{"formula": "WNbS₄", "sg": "Pm, #6", "xc": "r2SCAN+D4", "average volume per atom [Å^3/atom]": 18.8}
{"formula": "Tl2O", "sg": "R-3m", "xc": "DD-r2SCANH with spin-orbit coupling", "calculated band gap Eg [eV]": 1.11}
{"formula": "calcium zinc oxysulfide", "sg": "P6₃mc, #186", "case": "Bi_S", "xc": "the study of a defect (r2SCAN, against HSE06's band edges)", "mid-gap defect formation energy in the most favourable chemical-potential limit [eV]": 2.53}
{"formula": "Cu₂Mg", "sg": "Fd3̄m, #227", "xc": "r2SCAN", "bulk elastic modulus [GPa]": 104, "experimental value": "bulk modulus 88 GPa (single crystal, 300 K, adiabatic, from single-crystal elastic constants)"}